Formula; Space group; Method; Remark; Result
γ-VH2; Fm-3m; r2SCAN+rVV10//rev-vdW-DF2; not checked against measurements; "formation free energy at 200 °C including harmonic vibrational contributions, with solid V and H2 gas at 1 bar as reference states 0.011 eV/atom; formation free energy at 300 °C including harmonic vibrational contributions, with solid V and H2 gas at 1 bar as reference states 0.062 eV/atom; formation free energy at 400 °C including harmonic vibrational contributions, with solid V and H2 gas at 1 bar as reference states 0.112 eV/atom"
the reaction cyclo[CCH2CH2CCHCH2CH2CH]* + O* → cyclo[CCCH2CH2CCHCH2CH2]* + OH* on Ir(211); -; harmonic transition-state theory on optB88-vdW//rev-vdW-DF2; "the same calculation in rev-vdW-DF2 missed its lab check on barriers; a much lower path may exist"; "lg(kf/s⁻¹) at 200 °C, site-normalised, unit coverages -5.9; lg(kf/s⁻¹) at 300 °C, site-normalised, unit coverages -2.6; lg(kf/s⁻¹) at 400 °C, site-normalised, unit coverages -0.3; 300 °C reverse rate constant per site at unit coverages, log10(k/s⁻¹) -7.5"